Computed values

r2SCAN+rVV10 gives the clean NiAl(110) surface with an adsorbed Re_6 cluster (lowest-energy flat-lying configuration) a shortest Re-Re distance within the cluster of 2.30 Å, a shortest distance to a surface Ni atom of 2.46 Å, a net Bader charge on the cluster of -2.67 e, a net Hirshfeld spin moment on the cluster of 2.0 μB and an adhesion energy against the free cluster frozen in this shape (positive if bound) of 16.09 eV.